Calculated properties

Calculations on the Zn_Ga-V_Ga associate in wurtzite gallium nitride (charge -1, spin 3/2, about C1 symmetry, nucleus: Zn with 4 N at 1.97 to 2.04 Å, part of the defect, 1.97 Å from the atom with the most spin) with HSE06 yield a C_Q(⁶⁷Zn) of 9.64 MHz, an EFG asymmetry parameter η of 0.13, a net unpaired spin inside the atomic Voronoi polyhedron of 0.009 electrons, a s-orbital spin population in the atom's PAW sphere of -0.005 electrons, a p-projected spin magnetization within the atom's PAW sphere of -0.005 electrons and a d-orbital spin population in the atom's PAW sphere of 0.019 electrons. With HSE06, we obtain for the Ag_Zn-Na_Zn associate in wurtzite zinc oxide (charge 0, spin 1, about Cs symmetry, nucleus: Zn with 4 O at 1.95 to 1.96 Å, 3.35 Å from the atom with the most spin, mean of 2 alike) (remark: the sign means little, as η is near 1) a C_Q(⁶⁷Zn) of 6.44 MHz and an EFG asymmetry parameter η of 0.96. With r2SCAN on HSE06 geometries, we obtain for the Zn_Al-Zn_Al associate in wurtzite aluminum nitride (charge -1, spin 1/2, about Cs symmetry, nucleus: Zn with 4 N at 1.97 to 2.10 Å, part of the defect, 2.1 Å from the atom with the most spin) a C_Q(⁶⁷Zn) of 30.8 MHz and a net unpaired spin inside the atomic Voronoi polyhedron of 0.051 electrons. With DD-PBE0 on HSE06 geometries, we obtain for Zn on Ga's site next to interstitial Li in β-Ga2O3 (C2/m) (charge +1, spin 1/2, on the Ga site with 4 O at a mean 1.84 Å, about C1 symmetry, nucleus: Zn with 4 O at 1.85 to 2.02 Å and 1 Li at 2.27 Å, part of the defect, 1.92 Å from the atom with the most spin) a C_Q(⁶⁷Zn) of -25.4 MHz and a net unpaired spin inside the atomic Voronoi polyhedron of 0.002 electrons. With r2SCAN on HSE06 geometries, we obtain for the Zn_Si-Ni_i associate in diamond cubic silicon (charge -1, spin 1/2, about Cs symmetry, nucleus: Zn with 4 Si at 2.31 to 2.52 Å and 1 Ni at 2.38 Å, part of the defect, 2.38 Å from the atom with the most spin) a C_Q(⁶⁷Zn) of 33.7 MHz and a net unpaired spin inside the atomic Voronoi polyhedron of 0.094 electrons. With HSE06, we obtain for the Zn_Y defect in cubic yttrium oxide (Ia-3) (charge +1, spin 1, on the Y site with 6 O at a mean 2.28 Å, about C2 symmetry, nucleus: Zn with 4 O at 2.00 to 2.17 Å, part of the defect, 2.8 Å from the atom with the most spin) (remark: a lower, rearranged state exists) a C_Q(⁶⁷Zn) of -9.85 MHz, an EFG asymmetry parameter η of 0.53, a net unpaired spin inside the atomic Voronoi polyhedron of -0.005 electrons, a s-orbital spin population in the atom's PAW sphere of -0.006 electrons, a p-projected spin magnetization within the atom's PAW sphere of -0.007 electrons and a d-orbital spin population in the atom's PAW sphere of 0.013 electrons.